Computed values

With r2SCAN, we obtain for Na2CuAlAs2 [Ibam] an average Bader volume of Na of 9.8 Å³, an average Bader volume of Cu of 15.3 Å³, an average Bader volume of Al of 6.8 Å³ and an average Bader volume of As of 37.8 Å³.
With r2SCAN, we obtain for tetragonal Y₂Pd₉Cu [No. 123] a principal component of the electric field gradient at the yttrium site of -0.39 ×10²¹ V/m², an electric field gradient asymmetry η at the yttrium nucleus of 0.00, a principal component of the electric field gradient at the copper site of -0.71 ×10²¹ V/m², an electric field gradient asymmetry η at the copper nucleus of 0.00, a Cu quadrupolar coupling magnitude of 3.80 MHz and a highest Cu NQR frequency of 1.90 MHz.
With r2SCAN, we obtain for orthorhombic BaRh₂Ge₄S₆ [No. 61] an elastic constant C44 of 34.7 GPa, an elastic constant C55 of 42.0 GPa and an elastic constant C66 of 37.4 GPa.
With r2SCAN, we obtain for hexagonal Zr₇Ni₃ [No. 186] a density of electronic states at ε_F of 1.06 per eV per atom.
Calculations on LiGdSeS [R3m] with r2SCAN yield a calculated direct band gap of 2.22 eV.
Calculations on Sr2GaWO6 [P21/c] with r2SCAN+U yield a 4s orbital population per Ga atom (occupied states) of 0.5, an occupied Ga 4s band center relative to the valence band maximum of -8.61 eV, a 4p orbital population per Ga atom (occupied states) of 0.7, an occupied Ga 4p band center relative to the valence band maximum of -6.26 eV, a 5d orbital population per W atom (occupied states) of 3.3 and an occupied W 5d band center relative to the valence band maximum of -5.51 eV.
With r2SCAN, we obtain for orthorhombic La₁₁Mg₉Pd₄ [No. 65] a principal component of the electric field gradient at the palladium site of 10.4 ×10²¹ V/m², an electric field gradient asymmetry η at the palladium nucleus of 0.40, a Pd quadrupolar coupling magnitude of 166 MHz and a highest Pd NQR frequency of 48.5 MHz.
With r2SCAN+rVV10, we obtain for monoclinic ordered Y₃SbTe₁.₅Se₀.₅ [No. 12] an average interband ε₂ between 800 and 2500 nm of 15.
With r2SCAN, we obtain for orthorhombic Mg₃Pt₄Ga₄ [No. 71] an average Bader volume of Mg of 5.9 Å³, an average Bader volume of Pt of 27.2 Å³ and an average Bader volume of Ga of 14.5 Å³.
With r2SCAN+rVV10, we obtain for triclinic Ba(AsF₆)₂ (barium hexafluoroarsenate) [No. 1] a valence-band effective DOS at 300 K of 4.6e+21 cm^-3 and a ΔE(VB1–VB2) of 0.00 eV.
Calculations on tetragonal Zr₂AuGa [No. 123] with r2SCAN yield a 4p orbital population per Ga atom (occupied states) of 2.3 and a centroid of the occupied Ga 4p PDOS (E_F = 0) of -2.75 eV.
Calculations on tetragonal Ti₂CuAl [No. 123] with r2SCAN yield a 3d orbital population per Ti atom (occupied states) of 3.0, a centroid of the occupied Ti 3d PDOS (E_F = 0) of -1.58 eV, a 3d orbital population per Cu atom (occupied states) of 9.6, a centroid of the occupied Cu 3d PDOS (E_F = 0) of -3.38 eV, a 3p orbital population per Al atom (occupied states) of 2.5 and a centroid of the occupied Al 3p PDOS (E_F = 0) of -3.09 eV.